Computed values

crystal; system; theory; remark; ΔE_OH relative to the stoichiometric interface, O2 and H2 references at 0 K, uncorrected [eV per OH added]
zero-bias MIM junction of FE ZrO2(001) (Pca2_1) with Mo(110) on both sides; 8 cation planes thick, bcc Mo strained to fit the film, abrupt single-domain model, polarization counted from cubic fluorite, with 1/2 O added and 1/2 H added for each outermost cation at its top interface, polarized toward the top interface; LDA on r2SCAN+rVV10 geometries; "not checked against measurements; includes any change in the interface's reconstruction"; -5.19